DFT results

Task: estimate the r²SCAN result for B2Ba3N4 (P212121).
Answer: single-crystal elastic constant C44 15.7 GPa, single-crystal elastic constant C55 34.9 GPa and single-crystal elastic constant C66 23.6 GPa

Q: What does r²SCAN give for Y4Mg3Ag10 (Cmce)?
A: The single-crystal elastic constant C44 is 25.3 GPa, the single-crystal elastic constant C55 is 36.7 GPa and the single-crystal elastic constant C66 is 34.9 GPa.

Task: estimate the r²SCAN result for B2Rh2Y (I4/mmm).
Answer: single-crystal elastic constant C11 323 GPa, single-crystal elastic constant C12 140 GPa, single-crystal elastic constant C13 51.8 GPa, single-crystal elastic constant C33 148 GPa, single-crystal elastic constant C44 82.3 GPa and single-crystal elastic constant C66 179 GPa

Task: estimate the r²SCAN+rVV10 result for TbH2Br (R-3m).
Answer: single-crystal elastic constant C11 140 GPa, single-crystal elastic constant C12 34.4 GPa, single-crystal elastic constant C13 8.7 GPa, single-crystal elastic constant C33 44.9 GPa, single-crystal elastic constant C44 10.1 GPa and single-crystal elastic constant C14 -3.1 GPa

Q: What does r²SCAN give for BaAu3Ge (P4/nmm)?
A: The single-crystal elastic constant C11 is 82.4 GPa, the single-crystal elastic constant C12 is 62.5 GPa, the single-crystal elastic constant C13 is 67.5 GPa, the single-crystal elastic constant C33 is 115 GPa, the single-crystal elastic constant C44 is 31.2 GPa and the single-crystal elastic constant C66 is 36.0 GPa.

Q: What does r²SCAN+rVV10 give for C7H3AgN2O6 (P21/c)?
A: The single-crystal elastic constant C44 is 10.2 GPa, the single-crystal elastic constant C55 is 27.4 GPa, the single-crystal elastic constant C66 is 8.6 GPa, the single-crystal elastic constant C15 is 12.0 GPa, the single-crystal elastic constant C25 is -3.3 GPa and the single-crystal elastic constant C35 is 36.9 GPa.

Task: estimate the r²SCAN+U result for MnO4W (C2/c).
Answer: single-crystal elastic constant C46 -17.4 GPa

Task: estimate the r²SCAN result for Na2Tm2B2TeO10 (P21/c).
Answer: single-crystal elastic constant C44 48.9 GPa, single-crystal elastic constant C55 47.8 GPa, single-crystal elastic constant C66 51.2 GPa, single-crystal elastic constant C15 -2.9 GPa, single-crystal elastic constant C25 9.6 GPa and single-crystal elastic constant C35 -35.1 GPa

Q: What does r²SCAN give for Pt3TaTi2 (Imma)?
A: The single-crystal elastic constant C11 is 299 GPa, the single-crystal elastic constant C12 is 160 GPa, the single-crystal elastic constant C13 is 203 GPa, the single-crystal elastic constant C22 is 389 GPa, the single-crystal elastic constant C23 is 162 GPa and the single-crystal elastic constant C33 is 301 GPa.

Q: What does r²SCAN give for In3ScZr12 (P4/mmm)?
A: The single-crystal elastic constant C11 is 134 GPa, the single-crystal elastic constant C12 is 76.1 GPa, the single-crystal elastic constant C13 is 72.6 GPa, the single-crystal elastic constant C33 is 138 GPa, the single-crystal elastic constant C44 is 65.2 GPa and the single-crystal elastic constant C66 is 65.6 GPa.

Task: estimate the r²SCAN+rVV10 result for BiMgPSr2 (Cmc21).
Answer: single-crystal elastic constant C44 24.0 GPa, single-crystal elastic constant C55 30.4 GPa and single-crystal elastic constant C66 25.3 GPa

Task: estimate the r²SCAN result for K2O6PbRh2 (C2/m).
Answer: single-crystal elastic constant C11 207 GPa, single-crystal elastic constant C12 72.8 GPa, single-crystal elastic constant C13 34.4 GPa, single-crystal elastic constant C22 220 GPa, single-crystal elastic constant C23 42.6 GPa and single-crystal elastic constant C33 112 GPa

Task: estimate the r²SCAN+rVV10 result for CdC2O4·3H2O (P-1).
Answer: single-crystal elastic constant C11 87.7 GPa, single-crystal elastic constant C12 22.8 GPa, single-crystal elastic constant C13 23.4 GPa, single-crystal elastic constant C22 47.0 GPa, single-crystal elastic constant C23 24.8 GPa and single-crystal elastic constant C33 38.0 GPa

Q: What does r²SCAN give for Ca2Cu(PO4)2 (P-1)?
A: The single-crystal elastic constant C11 is 134 GPa, the single-crystal elastic constant C12 is 50.2 GPa, the single-crystal elastic constant C13 is 61.6 GPa, the single-crystal elastic constant C22 is 115 GPa, the single-crystal elastic constant C23 is 43.1 GPa and the single-crystal elastic constant C33 is 121 GPa.

Q: What does r²SCAN give for Nd2Mn3Cu9P7 (P-6)?
A: The single-crystal elastic constant C11 is 199 GPa, the single-crystal elastic constant C12 is 74.3 GPa, the single-crystal elastic constant C13 is 72.1 GPa, the single-crystal elastic constant C33 is 210 GPa and the single-crystal elastic constant C44 is 52.6 GPa.

Q: What does r²SCAN give for Cu3NiY4 (Pm)?
A: The single-crystal elastic constant C44 is 33.8 GPa, the single-crystal elastic constant C55 is 22.4 GPa, the single-crystal elastic constant C66 is 33.3 GPa, the single-crystal elastic constant C15 is -1.5 GPa, the single-crystal elastic constant C25 is 0.7 GPa and the single-crystal elastic constant C35 is -1.4 GPa.